bcc Na
functional: DFT (LDA)
bulk modulus K: 10 GPa
experimental value: bulk modulus 6.4 GPa (bcc)

monoclinic Ca2AgBiTe4 (P2/m, monoclinic)
functional: DFT-r2SCAN
bulk modulus K: 44 GPa